{"formula": "Ni2 Sb1 Zr1", "sg": "No. 194", "xc": "r2SCAN meta-GGA", "formation energy [eV/atom]": -0.59}
{"formula": "Ca2 Cu1 P3 Zn2", "sg": "No. 194", "xc": "r2SCAN meta-GGA", "hole mass in the heaviest direction [mₑ]": 2.55, "holes' distance to the next band at their edge [eV]": 0.00, "electrons' least distance to the next band, among the states near their edge [eV]": 0.00, "holes' least distance to the next band, among the states near their edge [eV]": 0.00, "complexity factor of the electrons": 4.4}